Calculated properties

r2SCAN run on ScPd6Si4 (space group P-6m2, No. 187) finished: magnetic moment per atom = 0.00 μ_B/atom
r2SCAN run on NdTiGe (space group P4/nmm, No. 129) (remark: 4f moments left out; the magnetic order is undecided) finished: magnetic moment per atom = 0.55 μ_B/atom